- Al1 Ga1 In1 N3 [No. 12]: r2SCAN calculated E$_{gap}$ 2.02 eV
- ordered Ga$_{0.5}$Al$_{0.5}$Sb [No. 160]: r2SCAN calculated E$_{gap}$ 0.49 eV